Calculated properties

| compound | symmetry | case | theory | result |
|---|---|---|---|---|
| Rb<sub>2</sub>HgF<sub>4</sub> | I4/mmm | - | PBE0@PBE | calculated E<sub>g</sub>^dir 6.157 eV |
| ScInN2 | R-3m | +1.6% biaxial strain in the (0001) plane | GW (G0W0@PBE) | calculated E<sub>g</sub>^dir 3.038 eV |
| Sn3C | P3m1 | - | TPSS | enthalpy of formation 0.46 eV atom⁻¹ |
| TaNbC2 | P-6m2 | - | GGA-PBEsol | density of states within about 0.2 eV of the Fermi energy 0.210 states/eV per atom |